First-principles data

Compound, Space group, Case, Method, Remark, Maximum zone-center phonon frequency (no LO-TO splitting) [cm⁻¹]
MgPbGeO4, Pmc21, on the lattice of CdPbGeO4, r²SCAN, without LO-TO splitting, 560
triclinic Cu2Hg2Sc2TeS5, "P1, no. 1", -, PET-OMAD-S (machine-learned potential), without LO-TO splitting, 357